r²SCAN+SOC gives the (10-10) surface of CaHgSn (P63mc) (8.3 Å film) a theoretical electronic band gap of 0.00 eV.

r2SCAN meta-GGA predicts that a neutral vacant aluminum site in ScRhGaAl<sub>4</sub> (No. 123) (relative to the pure elements, supercell of 28 atoms) has a defect formation enthalpy ΔH<sub>f</sub> of 1.86 eV.

r2SCAN meta-GGA predicts that Ge substituting for Ga in rhombohedral LaGaO3 (R-3c) (1 in 6) has a length of lattice vector a of 5.549 Å, a cell parameter along the c axis of 13.52 Å, an average distance from the dopant site to its 6 nearest neighbors of 2.003 Å and a change in average atomic volume of 1.671 %.

PET-OMAD-S (machine-learned potential) predicts that a neutral H interstitial in PdGaO2 (P63/mmc) (32-atom cell, from the pure elements) has a defect formation enthalpy ΔH<sub>f</sub> of -0.45 eV.